Simulation summary

## ZrCo7 (Fm-3m)
PBEsol results
remark: without LO-TO splitting
ω_max(Γ): 297 cm⁻¹

## Cs2Rb2KCuSb2 (No. 166), +1% biaxial strain parallel to (10-10)
PBEsol results
me*: 0.19 m₀

## K2Pt4SeS5 (No. 8)
PBEsol results
atomic volume: 23 Å³ per atom

## SnSi7C2 (Cm), +0.8% biaxial strain in the (001) plane
MACE-MPA-0 (machine-learned potential) results
atomic volume: 17 Å³ per atom

## SnGe3Si10 (No. 160)
PET-MAD-S 1.6 (machine-learned potential) results
elastic stiffness c44: 42.01 GPa
isotropic Poisson ratio (VRH): 0.249
empirical-model Hv: 7.203 GPa
polycrystalline longitudinal sound velocity: 6.486 km s⁻¹
speed of sound (shear waves, polycrystal): 3.751 km s⁻¹
ΘD (elastic): 445.1 K

## Ge4SiC3 (R3m)
HSE06 results
calculated VBM–CBM gap: 0.0 eV

## V2NbIr3 (No. 123)
PBEsol results
min. optical phonon freq. at Γ (imag. as negative): 76.55 cm⁻¹

## lithium metatantalate (LiTaO3) (No. 62), 3 GPa
SG4 results
me*: 0.99 m₀

## indium monophosphide (InP) (No. 194)
HSE06 results
calculated VBM–CBM gap: 0.0 eV
measured: InP (zinc blende, F-43m): band gap = 1.34 eV (300 K)

## FeMnPt3Ni (No. 99), 2 GPa
PBEsol results
remark: not the ground state
net spin moment: 1.1 Bohr magnetons per atom

## C15b MgYNi4
HSE06 results
calculated VBM–CBM gap: 0.0 eV

## ordered Ga0.5Al0.5As (No. 26)
PBEsol results
heat of formation: -0.4 eV/atom